DFT results

| Formula | System | Functional | Remark | Result |
|---|---|---|---|---|
| F at the Σ5 (001) twist grain boundary in fcc Cu | substituting on the most open Cu site, one solute atom per 0.64 nm² | DFT (r2SCAN) | this method missed its lab check | energy of the segregated solute minus that of the solute on a substitutional site in bulk Cu -0.36 eV |
| Zr at the Cu(111)/Al-terminated wurtzite AlN(0001) coincidence interface | solute in place of Cu, 1.2 Å away from the interface plane, areal density one solute per 0.72 nm², 13:9 cell matching, rotation angle 13.9°, AlN in-plane strains of -2.2% and -2.2% | DFT (r2SCAN) | not checked against measurements; an idealized interface, with no sites tried inside the AlN | energy of the segregated solute minus that of the solute on a substitutional site in bulk Cu -0.24 eV |
| Re at the coincidence interface of Cu(111) with Ta-terminated WC-type TaN(0001) | substituting for Cu 1.1 Å from the interface plane, one solute atom per 0.66 nm², matched at 4:3 surface cells, rotated by 30°, TaN strained by -0.6% and -0.6% | DFT (r2SCAN) | not checked against measurements; an idealized interface, with no sites tried inside the TaN | energy of the segregated solute minus that of the solute on a substitutional site in bulk Cu -0.97 eV |
| Fe segregant at the Ti-terminated Cu(111)/TiN(111) coincidence interface | solute on the most compressed Cu site, one per 0.66 nm², 4:3 cell match, 30° rotation, TiN strain -2.4% and -2.4% | DFT (r2SCAN) | not checked against measurements; an idealized interface, with no sites tried inside the TiN | energy of the segregated solute minus that of the solute on a substitutional site in bulk Cu -0.07 eV |
| interfacial Ga in the Cu(111)/Si3N4(0001) coincidence interface (beta polymorph of Si3N4) | area per solute 0.50 nm², supercell with 9:1 surface cells, rotation angle 0°, in-plane strains in Si3N4 of -0.3% and -0.3% | DFT (r2SCAN) | not checked against measurements; an idealized interface, with no sites tried inside the Si3N4 | solute segregation energy to the lowest-energy site from a substitutional site in bulk Cu (negative if bound) -0.15 eV |